Computed values

gallium zinc oxide (amorphous, 5 Ga per 1 Zn), Zn atom (bonded to 4 O; 3.74 Å from the defect) at an O vacancy (charge 0; the missing O was bonded to 2 Ga and 1 Zn; nearest metals Zn at 1.6 Å, Ga at 1.7 Å, Ga at 1.7 Å, Ga at 3.2 Å and Ga at 3.7 Å) / LAK on r2SCAN geometries (remark: such values missed their lab check; a learned potential made the glass) / nuclear quadrupole coupling constant C_Q of ⁶⁷Zn: 16.2 MHz
amorphous InGaZnO_x (In/Ga/Zn molar ratio 3/1/1), Zn atom (bonded to 4 O; 3.69 Å from the defect) at an O vacancy holding one H (charge -1; as H on metal; the missing O was bonded to 2 In and 2 Zn; nearest metals Zn at 1.8 Å, Zn at 1.9 Å, In at 2.1 Å, In at 2.6 Å and Zn at 3.7 Å) / LAK on r2SCAN geometries (remark: such values missed their lab check; a learned potential made the glass; it may ionize in a larger cell; metals trap two of the electrons, and in HSE06 such forms are almost never as stable as charge +1) / nuclear quadrupole coupling constant C_Q of ⁶⁷Zn: -28.8 MHz
amorphous In-Zn oxide (In:Zn = 1:5), Zn atom (bonded to 4 O; 3.08 Å from the defect) at an O vacancy with one H 4.0 Å away (charge -1; as H on metal; the missing O was bonded to 4 Zn; the metals nearest to the vacant site are In at 1.9 Å, Zn at 2.0 Å, Zn at 2.0 Å, Zn at 2.0 Å and In at 3.2 Å) / r²SCAN (remark: such values missed their lab check; a learned potential made the glass; it may ionize in a larger cell; metals trap two of the electrons, and in HSE06 such forms are almost never as stable as charge +1) / nuclear quadrupole coupling constant C_Q of ⁶⁷Zn: -26.8 MHz / quadrupolar asymmetry: 0.42
amorphous InGaZnO_x (In/Ga/Zn molar ratio 1/3/2), Zn atom (bonded to 4 O; 3.76 Å from the defect) at an O vacancy (charge 0; the missing O was bonded to 2 Ga and 1 Zn; nearest metals Ga at 1.7 Å, Ga at 1.7 Å, Zn at 2.8 Å, Ga at 3.2 Å and Ga at 3.3 Å) / HSE06 on r2SCAN geometries (remark: such values missed their lab check; a learned potential made the glass) / nuclear quadrupole coupling constant C_Q of ⁶⁷Zn: -21.8 MHz